r²SCAN+rVV10//rev-vdW-DF2 run on dissociation of adsorbed N2O into adsorbed NO and N on the Ru(0001) surface precovered with 1.9 MeCp ligands per nm², in-plane cell area 1.59 nm² (remark: the same calculation in rev-vdW-DF2 missed its lab check on clean surfaces' barriers) finished: activation energy from the adsorbed reactant = 0.20 eV, ETS − E(separately adsorbed products) = 2.45 eV, apparent activation energy relative to the gas-phase reactant = -1.40 eV
PBEsol on r²SCAN geometries run on surface-fluorinated monoclinic ZrO2(-111) (F areal density 18.0 nm⁻²), recoil ejection of ZrF from the surface, ZrF kicked as a whole normal to and out of the surface, 3 Zr-O and 4 Zr-F bonds to the surface, Zr lying 1.80 Å below the top atom, 1.33 nm² lateral cell, 0 K (remark: not checked against measurements) finished: unrelaxed removal energy of neutral ZrF (all atoms fixed) = 19.70 eV
DFT (PBEsol) run on perovskite CaTiO3 with 2 Nd for Ca and 1 Ca vacancy in 8 formula units, lowest arrangement found, stress-free, space group Pmm2, pseudocubic axes a ≤ b ≤ c (remark: not checked against measurements; the perovskite cell's tilts and polarity may come from its cation order; the cell is polar, so this may be a frozen ferroelectric's response; includes local shifts around the defects) finished: ionic polarization calculated from formal charges = 28.3 μC cm⁻²
PBEsol on r²SCAN+rVV10 geometries run on freestanding (101)-oriented tetragonal ZrO2 (P42/nmc) thin film with a thickness of 6 cation layers, Miller indices based on a 3.6 × 3.6 × 5.2 Å unit cell, unpassivated, 1 Be_Zr + 1 V_O per 45 Å² cell, Be in the surface cation layer (remark: the same calculation in r2SCAN+rVV10 missed its lab check; the doped film is only metastable with the dopants in the middle) finished: Be dopant segregation energy referenced to the mid-film position, negative for favorable segregation = -1.388 eV per Be
HSE06 hybrid DFT run on baddeleyite-type HfO2, substitutional La on the Hf site next to substitutional Ta on the Hf site (La_Hf–Ta_Hf), charge +1, spin 1/2, about C1 symmetry, nucleus: O with 1 O at 2.09 Å and 4 Hf at 2.21 to 2.49 Å, 2.09 Å from the atom with the most spin finished: atomic p spin population ρp (PAW sphere) = 0.402 electrons
HSE06 ΔSCF on r²SCAN+rVV10 geometries run on bare β-Si3N4(10-10), Cl atom (bonded to B) of intact adsorbed BCl3, coverage 0.76 per nm² (remark: its lab check passed, but had no case like this; at best metastable, as a reacted form is lower; a bond of the surface opens) finished: Cl 2p3/2 binding energy (referenced to the vacuum level of the adsorbate-free surface, calibrated to one measured line) = 206.35 eV
rev-vdW-DF2 run on pristine (111) facet of Au, ordered monolayer of the alkyne C12H5F17 (R-C≡CH → RCC* + ½ H2, R = 1H,1H,2H,2H-perfluorodecyl), grafting density 2.29 molecules/nm², 1 per simulation cell (remark: this kind of calculation missed its lab check; such tilts were far too large; without the herringbone reconstruction) finished: inclination of the molecular tails to the surface normal = 58 deg
rev-vdW-DF2 run on the reaction CHCHCCHCH* + O* → CHCHCCHC* + OH* on Ir(100) (remark: not checked against measurements) finished: reaction energy at infinite separation of the adsorbed species = 0.41 eV
HSE06 hybrid DFT run on wurtzite AlN (P63mc), Li on Al's site next to Li on Al's site, in its lowest form at each charge (remark: the pair may not be bound; not checked against measurements) finished: charge-state -3 relaxation volume, Fermi level pinned to the valence band edge = 8.2 Å3, defect relaxation volume in charge state -3 at EF = E_CBM = -12.8 Å3, linear strain dependence of the formation energy under in-plane biaxial tension on (001), defect charge -3, Fermi level pinned at the valence band edge = -543 meV/%, strain sensitivity of the defect formation energy under [100] uniaxial tensile stress, signed minimum over orientations (q = -3, Fermi level at VBM) = -196 meV/%, upper limit over orientations of the formation energy vs. tensile strain slope, uniaxial stress along [100], charge -3, Fermi energy at the valence band edge = -192 meV/%
RPBE on r²SCAN+rVV10 geometries run on Ta adatom on freestanding pristine 1H-WSe2 monolayer, biaxially stretched by 2% (remark: the same calculation in r2SCAN+rVV10 missed its lab check; the top is a crossing of two electronic states) finished: ETS (through-sheet penetration, free atom = 0) = -0.99 eV
RPBE//r²SCAN+rVV10 run on Ge(111) with one H on each top Ge atom, etch step (*Ge)GeCl3 + Cl(g) → *Ge• + GeCl4(g) (Cl• breaking the last Ge-Ge back bond; once the site has reacted with 2 HCl), surface area of 1.25 nm² per cell (remark: r2SCAN+rVV10 missed its lab check on barriers; a barrierless path may exist; semilocal DFT tends to lower or remove radicals' barriers; without the halogen atom's spin-orbit coupling) finished: transition-state energy relative to the separated reactants = -0.02 eV
r2SCAN meta-GGA run on InGaZnO4 in the amorphous state, O atom (bonded to 2 In, 1 Ga and 1 Zn; 3.22 Å from the defect) at an O vacancy with one H 2.4 Å away (charge -1; as H on metal; the missing O was bonded to 3 In and 1 Ga; the metals nearest to the vacant site are Ga at 1.4 Å, In at 1.9 Å, In at 2.1 Å, In at 2.5 Å and Ga at 3.4 Å) (remark: not checked against measurements; a learned potential made the glass; it may ionize in a larger cell; metals trap two of the electrons, and in HSE06 such forms are almost never as stable as charge +1; without the cell's charged background, about 0.2 eV higher per unit of positive charge; with the core hole its sign may differ) finished: ΔEB(O 1s, initial state) with respect to the pristine-film O average = -0.36 eV, initial-state ΔBE(O 1s) vs. the same atom without the defect = 0.07 eV
r²SCAN+rVV10 run on bare Cu(100), gain peak (mostly the antisymmetric C-H stretch of CH3 bonded to Si; the lower in wavenumber of 2 such) in the infrared difference spectrum (after less before, reacting groups only, field normal to the surface, 20 cm-1 line width) of the step SiMe3(NMe2) → SiMe3* + NMe2*, 1.0 nm² cell (remark: such values missed their lab check in r2SCAN+rVV10; the product may have lower forms) finished: harmonic vibrational frequency = 3037 cm-1
HSE06 hybrid DFT run on sapphire (Al2O3), Ir in an interstitial position (Ir_i), charge +2, spin 1/2, about Ci symmetry, nucleus: Al with 6 O at 1.81 to 2.09 Å, 2.87 Å from the atom with the most spin, mean of 2 alike finished: ²⁷Al quadrupolar coupling constant = 2.88 MHz, ηQ = 0.60, integrated spin magnetization in the atom's Voronoi volume = -0.001 electrons, atomic p spin population ρp (PAW sphere) = -0.001 electrons, d-projected spin magnetization within the atom's PAW sphere = -0.001 electrons
rev-vdW-DF2 run on SiCl3-elimination step cyclo[C(CH3)(SiCl3)CHCHCHCH]* → (MeCp)* + SiCl3* on an Si-terminated HfSi(210) slab (cell axes ordered b < c < a) (remark: this method missed its lab check) finished: activation energy from the adsorbed reactant = 0.88 eV, apparent activation energy relative to the gas-phase reactant = -0.33 eV
r²SCAN on HSE06 geometries run on HfZrO4 (Pc), substitutional Ga on the Hf site next to substitutional W on the Hf site (Ga_Hf–W_Hf), polar orthorhombic phase, Hf and Zr in alternate (001) planes, charge 0, spin 1/2, about C1 symmetry, nucleus: O with 1 Ga at 2.07 Å, 2 Zr at 2.17 to 2.32 Å and 1 W at 2.21 Å, 2.21 Å from the atom with the most spin finished: oxygen-17 quadrupole coupling constant (QCC) = -1.86 MHz, integrated spin magnetization in the atom's Voronoi volume = 0.030 electrons